Simulation summary

Within HSE06 on r2SCAN geometries, an O atom (bonded to 4 In at 2.13 to 2.26 Å) in amorphous In-Zn-O with In:Zn = 2:1 (defect-free, melt-quenched sample 3) (remark: such values missed their lab check; a learned potential made the glass) is found to have a ¹⁷O quadrupolar coupling constant C_Q of -3.12 MHz.

Within HSE06 on r2SCAN geometries, an O atom (bonded to 3 In; 3.21 Å from the defect) at an O vacancy holding one H (charge -1; as H on metal; the missing O was bonded to 2 In and 1 Ga; nearest metals In at 1.9 Å, In at 2.0 Å, Ga at 2.8 Å, In at 3.4 Å and In at 3.4 Å) in amorphous In-Ga-O with In:Ga = 2:1 (remark: such values missed their lab check; a learned potential made the glass; it may ionize in a larger cell; metals trap two of the electrons, and in HSE06 such forms are almost never as stable as charge +1; includes a lasting rearrangement of the glass) is found to have a ¹⁷O quadrupolar coupling constant C_Q of 3.19 MHz.